Task: estimate the DFT-r2SCAN result for an interstitial nitrogen atom paired with a substitutional sulfur atom on the ruthenium site in hexagonal Ru in P63/mmc (96-atom host supercell, defects separated by 3.66 Å, no host atom adjacent to both, 6 ruthenium atoms next to the nitrogen).
Answer: change in the relaxation volume on pairing 0.3 Å³, largest displacement of a host atom 0.16 Å, Bader charge of N -1.10 e, shortest N-Ru distance 1.98 Å, Bader charge of S -0.52 e and shortest S-Ru distance 2.30 Å

Q: What does DFT-r2SCAN give for an interstitial hydrogen atom paired with a substitutional phosphorus atom on the molybdenum site in cubic Mo in Im-3m (supercell of 108 sites, pair distance 4.21 Å, 1 shared host neighbour, H with 4 neighbouring Mo)?
A: The change in the relaxation volume on pairing is -0.2 Å³, the largest displacement of a host atom is 0.11 Å, the Bader charge of H is -0.52 e, the shortest H-Mo distance is 1.82 Å, the Bader charge of P is -1.02 e and the shortest P-Mo distance is 2.64 Å.

Q: What does DFT-r2SCAN give for Si on one Ir site paired with O displaced from the center of a second, vacant Ir site in cubic Ir in Fm-3m (4.53 Å pair in a 108-site cell, parent sites 3.85 Å apart, no host atom common to both first shells, O–Ir coordination number 3)?
A: The change in the relaxation volume on pairing is 0.2 Å³, the largest displacement of a host atom is 0.11 Å, the Bader charge of Si is 0.97 e, the shortest Si-Ir distance is 2.65 Å, the displacement of Si off the lattice site is 0.06 Å and the Bader charge of O is -0.79 e.